crystal, space group, case, theory, remark, result
"trimethyl(pyrrolidino)silane adsorbed on Si0.5Ge0.5(100)-(2×1), with one H on each dimer atom", -, "intact molecule, surface coverage 0.82 nm^-2", ωB97M-V//r2SCAN+rVV10, not checked against measurements; one random arrangement of the alloy, E_ads (negative for stable adsorption) -0.62 eV
zinc-blende CdS, F-43m, H on S's site, HSE06 + a hydrogenic model with r2SCAN's band mass, this method missed its lab check, (+/0) donor level above the valence band 2.08 eV; (+/0) donor level below the conduction band 0.03 eV
surface reaction RuO(OH)* + H* → RuO* + H2O* on the Al-terminated RuAl(100) surface, -, -, harmonic transition-state theory on r2SCAN+rVV10//rev-vdW-DF2, "the same calculation in rev-vdW-DF2 missed its lab check on barriers; a lower path, on which other bonds change too, may exist; only an estimate, as no saddle converged", "log10 k_fwd (s⁻¹ per site, unit coverages) at 200 °C -0.2; log10 k_fwd (s⁻¹ per site, unit coverages) at 300 °C 2.1; log10 k_fwd (s⁻¹ per site, unit coverages) at 400 °C 3.8"
the Σ21 (111) twist grain boundary in diamond-cubic C, -, -, r2SCAN, not checked against measurements, "W_sep (to plain, relaxed crystal faces) 6.43 J/m²; bulk work of separation W_sep for the same planes as the GB 9.87 J/m²"
"CH3O adlayer/C49-TiSi2(021) (Si-terminated, a < c < b)", -, lateral cell area: 1.36 nm², optB88-vdW//rev-vdW-DF2, not checked against measurements; the surface itself rearranges; at best metastable in rev-vdW-DF2, "coverage-dependent average formation energy per adsorbate, θ = 11.8 nm⁻², relative to CH4, H2O and H2 in the gas phase 0.29 eV"
low-density amorphous structure of InGaZnO4 at 4.75 grams per cubic centimetre, -, "In atom (neighbours O at 2.08, 2.20, 2.25 and 2.30 Å; nearest metal Ga at 2.91 Å; 2.83 Å from the defect) with the most spin in its sphere at an O vacancy holding one H (charge 0; as H on metal; the missing O was bonded to 1 In, 1 Ga and 1 Zn; nearest metals Zn at 1.7 Å, Ga at 1.9 Å, In at 2.8 Å, Ga at 3.2 Å and Zn at 3.7 Å)", r2SCAN, not checked against measurements; a learned potential made the glass; it may ionize in a larger cell; this method's Ga and In couplings were 30 to 70% too small in two measured radicals; the isotropic part lacks core polarization; this form is never the stable one in HSE06, ¹¹⁵In Fermi contact hyperfine coupling 4287 MHz; ¹¹⁵In hyperfine coupling tensor principal component (smallest in magnitude) 4222 MHz; ¹¹⁵In hyperfine coupling tensor principal component (intermediate in magnitude) 4229 MHz; ¹¹⁵In hyperfine coupling tensor principal component (largest in magnitude) 4412 MHz
"hydroxylated α-cristobalite SiO2(101) (single silanols, 4.9 OH/nm²)", -, "C atom (in a molecule with no bond to the surface; bonded to 3 H and C; one of 2 alike) of intact adsorbed acetone, adsorbed at an areal density of 0.61/nm²", PBEsol ΔSCF on r2SCAN+rVV10 geometries, not checked against measurements, core-level C 1s binding-energy shift (relative to C bonded to 3 H and C in gaseous acetone) -0.01 eV
"Ni(CO)4(ads) on (Al,Ni)-terminated NiAl(110) with CH3(ads) already present at 3.2 nm⁻²", -, lateral cell area: 0.94 nm², RPBE//rev-vdW-DF2, the same calculation in rev-vdW-DF2 missed its lab check on clean surfaces; it may split as it lands, adsorption energy (negative values indicate binding) -0.21 eV